Computed values

We ran r2SCAN with HSE06 band edges on a germanium-on-magnesium antisite in spinel magnesium orthogermanate (in the growth that favours it most) (remark: further charges may be stable) and found that its midgap formation energy is -0.09 eV.

We ran r2SCAN + spin-orbit coupling on CrZn12 (I4/mmm) and found that its magnetocrystalline anisotropy constant is -0.0003 MJ/m³.

We ran HSE06 + spin-orbit coupling on electrons in Ca3(BO3)P (P63/mmc) and found that its maximum power factor divided by relaxation time at 300 K with a Seebeck coefficient magnitude of at least 100 μV/K is 9.8 ×10¹⁰ W/(m K² s).

When Sc2MnSi2 (No. 12) is calculated with r²SCAN, the Néel point is 687 K, the mean-field transition temperature T_MF is 948 K and the magnon velocity (minimum) is 37 km s⁻¹.

When HgPt2Se3 (P-3m1) is calculated with r²SCAN, the lowest plasmon excitation energy is 17.95 eV and the spectral width of the hyperbolic regime is 0.00 eV.

When WMo3Se2S6 (No. 156) is calculated with r2SCAN+rVV10 shifted to the HSE06 gap, the direct-transition absorption coefficient α(589 nm) is 6.9 per μm.

We ran r2SCAN+rVV10 on Ag2AuSnTe4 (No. 121) and found that its zz component of the Au electric-field-gradient tensor in its principal axis system is 2.44 ×10²¹ V/m², its EFG asymmetry (Au) is 0.00, its Au NQCC (absolute value) is 32.3 MHz and its frequency of the uppermost Au NQR line is 16.2 MHz.

We ran r2SCAN+rVV10 with HSE06 band edges on Er on Ge's site in GeO (Pca21) (in the growth that favours it most) (remark: further charges may be stable) and found that its defect formation energy ΔH_D,q (q = -3, E_F = E_V) is 9.46 eV.